DFT results

- BaMn2Sb2 (space group I4/mmm, no. 139), -1.2% uniaxial strain along [110]: DFT-PBEsol (remark: not the ground state) magnetization M 1.41 μB per atom
- Hg5STe4 (space group R3m, no. 160): DFT-PBEsol (remark: doubtful) density of states within about 0.2 eV of the Fermi energy 0.053 states/eV per atom
- Ta2NbC3 (space group P-6, no. 174): PET-OMat-S (machine-learned potential) VRH shear modulus G 120.4 GPa, Hill-averaged Young's modulus 311.5 GPa, elastic tensor component C11 377.6 GPa, elastic tensor component C12 194.5 GPa, elastic tensor component C13 137.1 GPa, elastic tensor component C33 585.1 GPa
- Fe2Se3O9 (space group P6_3/m, no. 176), +1.5% uniaxial strain along [0001]: CHGNet 0.3.0 (machine-learned potential) (remark: not the ground state) energy difference ΔE with respect to the unstrained lattice 0.795 meV atom⁻¹, σ (uniaxial, tension positive) 1.089 GPa